DFT results

r2SCAN on r2SCAN+rVV10 geometries predicts that a Si atom (bonded to H and N, and to 2 Ni of the surface) of intact adsorbed SiH3(NEt2) on clean NiAl(110) (surface concentration Γ = 1.08 nm⁻²) has a ground-state q$_{Bader}$(Si) of 1.98 e, a Bader charge on Si in the core-hole state, including the charge of the hole of 0.90 e and a gain in QTAIM electron population of the adsorbate due to the core hole (exaggerates the charge transfer) of 1.61.
r2SCAN on r2SCAN+rVV10 geometries predicts that the reaction Al-N + NH3 → Al-NH2 + H-N of one molecule with one Al-N bond in amorphous AlN (at one 1.86 Å bond picked for a low product, with the attacked Al bonded to 4 N, and the leaving N to 4 Al at angles of 94°, 101° and 139° to the bond) (remark: not checked against measurements; a learned potential made the glass; other bonds change too; the search is unsure in glasses with a metal; includes a lasting rearrangement of the glass) has a pre-reaction complex (PRC) formation energy from the free gas molecule and the empty glass host of 0.85 eV.
rev-vdW-DF2 predicts that RhCl$_{2}$(a) → RhCl(a) + Cl(a) on the Rh(111) surface with a preadsorbed oxygen density of 9.9 atoms/nm² (simulation cell of 1.01 nm² in the surface plane) (remark: this method missed its lab check on clean surfaces' barriers; the layer rearranges into a higher form than its reference, and a lower one may exist; the barrier may be too high, as the path starts above the reactants' lowest state; the search may have missed a lower arrangement of the layer; no saddle, and the path may rise further) has a barrier along the proposed path, relative to the adsorbed reactant of 0.55 eV and a height of the proposed path's energy maximum above the individually adsorbed products of 0.03 eV.
B2GP-PLYP-D3(BJ)//ωB97X-D3(BJ) gives dissociative electron ionisation of an isolated AlHI$_{2}$ molecule into AlHI⁺, atomic iodine and 2 outgoing electrons (remark: not checked against measurements) a thermodynamic threshold energy at 0 K of 10.54 eV.
r2SCAN+rVV10 gives an F atom (bonded to C; one of 3 alike) of intact adsorbed CF3 on bare Ir(111) (coverage 0.98 per nm²) a d(F–C) of 1.36 Å and a height above the topmost non-hydrogen atom of the adsorbate-free surface of 2.7 Å.
r2SCAN+rVV10 gives the reaction Si-Si + NH3 → Si-NH2 + H-Si of one molecule with one Si-Si bond in amorphous Si$_{44}$O$_{66}$ cell representing SiOₓ at x = 1.5 (cleaving one typical 2.33 Å bond, attacked Si center with 3 O and 1 Si ligands, leaving Si with 1 O and 3 Si, angles to the bond at the leaving atom 104°, 108° and 114°) (remark: the glass is a bond-switching model) a ZPVE contribution to the reaction energy ΔE$_{r}$ (w.r.t. the gas-phase reactant and guest-free glass) of 0.03 eV.
RPBE on r2SCAN geometries gives dissolved Mo in Ta2C [P-3m1] (rich limits set by the pure elements or spontaneous vacancies, ignoring other compounds) (remark: not checked against measurements) an activation energy for interstitial diffusion at equilibrium under Ta-rich conditions, referenced to the most stable site of 9.11 eV and an activation energy for interstitial diffusion at equilibrium under C-rich conditions, referenced to the most stable site of 10.10 eV.
LAK with a full core hole on r2SCAN geometries gives an O atom (neighbours Ga at 1.87 Å (which has 4 O), Ga at 1.88 Å (4 O), In at 2.13 Å (4 O)) in amorphous InGaZnO4 (cooled at 270 K/ps) (defect-free, quenched sample 1, 1 eV broadening, energy scale calibrated to ZnO's measured peak) (remark: not checked against measurements; a learned potential made the glass) an O K-edge XANES peak cross-section (only peak) of 1.19 Mb.
RPBE predicts that Ir-doped Cu(100) with 0.25 ML Ir substituted in the surface layer (remark: the added element's arrangement is assumed) has a workfunction of 4.75 eV.
rev-vdW-DF2 predicts that an ordered monolayer of the thiol C2H6S (R-SH → RS* + H*, R = ethyl, H* on a surface anion) on clean Cu$_{2}$O(111) surface (remark: this kind of calculation missed its lab check; a non-stoichiometric surface may be more stable; at one density or more, the molecules pull a cation off the surface, and may etch it; at one density or more, includes a rearrangement of the surface) has a molecular surface concentration (3.23 or 4.84, whichever has the lower energy per molecule) of 3.23 molecules/nm².
HSE06 + Boltzmann transport with a constant mean free path gives the yttrium aluminum germanide YAl$_{2}$Ge$_{2}$ [P$\bar{3}$m1] (geometry optimized at the r²SCAN level) (remark: not checked against measurements) a transverse ordinary magnetoresistance Δρ/ρ$_{0}$ (three-axis mean, B × mean free path = 100 T·nm) of 0.82 %, a transverse ordinary magnetoresistance Δρ/ρ$_{0}$ (three-axis mean, B × mean free path = 1000 T·nm) of 26 %, a relative resistivity change from orbital motion in a longitudinal magnetic field, averaged over three axes at Bℓ = 100 T nm of 0.57 % and a relative resistivity change from orbital motion in a longitudinal magnetic field, averaged over three axes at Bℓ = 1000 T nm of 24 %.
scalar-relativistic Hartree-Fock predicts that a pair of neutral As and Y atoms in vacuum (lowest state identified, spin-unrestricted SCF) (remark: unlike r2SCAN's) has a number of spin-up minus spin-down electrons with the atoms 0.35 Å apart of 2.